Q: What does BEEF-vdW give for IrNi₂MgO₆ (space group R3) (remark: doubtful: the moment doesn't fit the electron count, so bands are partly filled on this k-mesh)?
A: The calculated electronic gap between occupied and empty levels is 0.000 eV.

Q: What does optPBE-vdW give for the Si_Ga defect (site 1 of 2) in ordered In₀.₅Ga₀.₅As (space group R3) (12.5% Si-doped)?
A: The calculated electronic gap between occupied and empty levels is 0.000 eV.

Q: What does M08-HX give for the Mn_Cu defect in delafossite GaCuO₂ (space group R3̄m) (7.69% Mn-doped)?
A: The calculated electronic gap between occupied and empty levels is 3.527 eV, the net spin magnetization integrated over the cell is 4 Bohr magnetons and the highest spin moment of any atom is 3.873 Bohr magnetons.

Q: What does LDA give for the Hg_Cd defect (site 3 of 3) in ordered Cd₀.₆Zn₀.₄S₀.₆Te₀.₄ (space group Cm) (1 out of 9)?
A: The calculated electronic gap between occupied and empty levels is 0.000 eV.

Q: What does TASK give for a neutral S-on-Pt antisite in PtS2 (space group Fd-3m) (24-atom cell)?
A: The calculated electronic gap between occupied and empty levels is 0.662 eV.

Q: What does r2SCAN+rVV10 give for P substituting for S (site 3 of 4) in Pb7SnS8 (space group P4/mmm) (1 in 16)?
A: The calculated electronic gap between occupied and empty levels is 0.000 eV.

Task: estimate the r2SCAN+D4 result for the neutral Vac_P defect (site 3 of 5) in Ga₆NP₅ (space group P3m1) (simulation box of 48 atoms) (remark: doubtful: the moment doesn't fit the electron count, so bands are partly filled on this k-mesh).
Answer: calculated electronic gap between occupied and empty levels 0.000 eV

Q: What does LDA give for a neutral Zr vacancy (site 2 of 2) in Zr2TiGeO8 (space group Cmm2) (24-atom cell)?
A: The calculated electronic gap between occupied and empty levels is 0.423 eV.

Q: What does PBEsol+D3(BJ) give for the As_Te defect (next to 3 Cd and 1 Mg) in Cd₃Mg₃S₄Te₂ (space group P3m1) (1 out of 8) (remark: doubtful: the moment doesn't fit the electron count, so bands are partly filled on this k-mesh)?
A: The calculated electronic gap between occupied and empty levels is 0.000 eV.

Q: What does r2SCAN0 give for the Te_Cu defect in chalcopyrite CuBSe₂ (space group I4̄2d) (1 out of 10)?
A: The calculated electronic gap between occupied and empty levels is 1.836 eV, the net spin magnetization integrated over the cell is 1 Bohr magnetons and the highest spin moment of any atom is 0.343 Bohr magnetons.

Q: What does HSE06 give for the Te_As defect (next to 1 Al and 3 Ga) in ordered Ga₀.₆₂₅Al₀.₃₇₅As (space group P4̄m2) (1 out of 32)?
A: The calculated electronic gap between occupied and empty levels is 0.000 eV.

Q: What does r2SCAN0 give for the Ta_Mo defect (site 1 of 2) in MoMg₃O₆ (space group R3̄) (1 out of 4)?
A: The calculated electronic gap between occupied and empty levels is 0.000 eV, the net spin magnetization integrated over the cell is 1 Bohr magnetons and the highest spin moment of any atom is 0.093 Bohr magnetons.

Q: What does PBEsol give for the neutral Se_Te defect (next to 4 Cd) in HgCd₅Se₄Te₂ (space group Cm) (simulation box of 36 atoms)?
A: The calculated electronic gap between occupied and empty levels is 0.083 eV.

Q: What does PBE0 give for the neutral Vac_As defect (site 4 of 4) in AlGa₂As₂Sb (space group Pm) (simulation box of 24 atoms)?
A: The calculated electronic gap between occupied and empty levels is 0.000 eV.

Task: estimate the DD-RSH-CAM result for the La_Ca defect in CaSrPI (space group R3m) (1 out of 7).
Answer: calculated electronic gap between occupied and empty levels 0.000 eV

Task: estimate the AM05 result for the neutral As_Al defect (next to 2 As and 2 Sb) in ordered In₀.₅Al₀.₅As₀.₃₇₅Sb₀.₆₂₅ (space group Fmm2) (simulation box of 32 atoms).
Answer: calculated electronic gap between occupied and empty levels 0.000 eV

Q: What does HSE06 give for the neutral Vac_N defect (site 2 of 3) in In₈N₃P₂As₃ (space group Pm) (simulation box of 32 atoms)?
A: The calculated electronic gap between occupied and empty levels is 0.000 eV.

Q: What does PBEsol give for the neutral Vac_Ca defect in Ca₃GeN₃ (space group R3̄) (simulation box of 28 atoms)?
A: The calculated electronic gap between occupied and empty levels is 0.256 eV.

Task: estimate the BLYP result for ordered InP₀.₅As₀.₅ (space group Cm).
Answer: calculated electronic gap between occupied and empty levels 0.106 eV

Q: What does r2SCAN give for As substituting for N (site 1 of 4) in In4Ga3N7 (space group I-4m2) (14.3% As)?
A: The calculated electronic gap between occupied and empty levels is 0.000 eV.

Q: What does MS-B86bl give for the neutral Vac_Si defect (next to 4 Sn) in Sn₅Ge₄Si₃ (space group Pm) (simulation box of 24 atoms)?
A: The calculated electronic gap between occupied and empty levels is 0.000 eV.

Task: estimate the BEEF-vdW result for the Cu_Ag defect (site 2 of 2) in SnAg₂MgTe₄ (space group I4̄) (1 out of 8).
Answer: calculated electronic gap between occupied and empty levels 0.272 eV

Task: estimate the PBEsol result for the Ta_Fe defect (12-fold site) in Al₂Fe₃Si₃ (space group P1̄) (1 out of 12).
Answer: calculated electronic gap between occupied and empty levels 0.055 eV

Task: estimate the HSE03 result for V₂CaO₅ (space group Pmmn) (remark: not the ground state).
Answer: calculated electronic gap between occupied and empty levels 2.783 eV and highest spin moment of any atom 1.008 Bohr magnetons